Calculated properties

With MACE-MPA-0 (machine-learned potential), we obtain for Zr₂ScPt₃Pd₃In₃ (Imm2) a maximum zone-centre vibrational frequency of the computational cell of 187.5 1/cm. Calculations on LiPbIrH₆ (F4̄3m) with SevenNet-0 (machine-learned potential) (remark: doubtful: the cell is unstable against strain in DFT) yield a VRH shear modulus G of 8.52 GPa, an aggregate Young's modulus Y (VRH) of 24.05 GPa, a single-crystal elastic constant C11 of 61.69 GPa, a single-crystal elastic constant C12 of 37.57 GPa, a single-crystal elastic constant C44 of 6.73 GPa and a VRH Poisson's ratio of 0.412.